At the r2SCAN with HSE06 band edges level, H on O's site in Pb2ZrTiO6 (R3m) (site 9b at 0.17 0.83 0.29, in the growth that favours it most) shows a formation energy for E_F in the middle of the band gap of 1.76 eV. According to HSE, the Ba₂InAlSe₅(010) surface (Cmc2₁) (top layer Se, then Se and Al, from the bulk band edges) has an ionization potential of 6.34 eV. According to r²SCAN, the CaCoNiSi₂(001) surface (I4̄m2) (top layer Si, then CoNi and, on the other side, top layer Ca, then Si) has a surface energy averaged over both terminations of 1.41 J m-2 and a directionally averaged mean tensile surface stress f of 0.5 N/m. At the r2SCAN+rVV10 level, the Ca₆Se₅S(131) surface (C2/m) (top layer Ca₆Se₅S, then Ca₆Se₅S) shows a theoretical band gap energy at the crystal face of 2.47 eV.